Computed values

catangasite (Ca3Ga3TaSi2O14), V_O⁰ defect, 6g site at (0.08, 0.23, 0.24), under O-rich conditions by r2SCAN meta-GGA => defect formation energy 5.06 eV